Computed values

Q: What does r²SCAN+rVV10//rev-vdW-DF2 give for the reaction NiCl2* + Si* → NiCl* + SiCl* on Ni-terminated δ-Ni2Si(100) (axes b < a < c) precovered with 13.4 Si per nm² (simulation cell of 1.05 nm² in the surface plane) (remark: the same calculation in rev-vdW-DF2 missed its lab check on clean surfaces' barriers; the clean surface's value is doubtful; the barrier may be too low, as DFT didn't follow the whole path)?
A: The energy of the transition state less that on the clean surface, both relative to the gas is 0.85 eV.

Q: What does r²SCAN ΔSCF on HSE06 geometries give for an added O atom (bonded to 3 Hf at 2.03 to 2.28 Å; 5.7 Å into the amorphous HfO2 from the interface) at interstitial O (charge -2; 5.8 Å into the amorphous HfO2 from the interface) in a stack of a-HfO2 on a-InGaZnO4 (remark: atoms' shifts narrowly missed their lab check; one small model of the interface; includes a wider rearrangement of the stack; atoms move off their sites)?
A: The core-level O 1s binding-energy shift (relative to the mean line inside the amorphous HfO2 without the defect) is -0.47 eV.